Computed values

When intermetallic ZrPdIn (Cmcm, no. 63) is calculated with DFT (PBEsol), the bulk modulus K is 127 GPa.
We ran PET-OMat-S (machine-learned potential) on Ga2AsSb (Cm, no. 8) and found that its minimum optical phonon frequency ω_min at the Γ point (imaginary modes negative) is 45.47 1/cm.